Within HSE, a near-interfacial O vacancy in the Al2O3/GaAs(001) heterostructure (Ga-terminated substrate) (0.1 Å into the amorphous Al2O3 from interface 1, the upper cation-terminated (001) face of GaAs against Al2O3) (remark: one site in one model; shallow levels aren't counted; includes a wider rearrangement of the stack; a lower structure may be missing) is found to have a stable charge across the gap of GaAs of 2 e.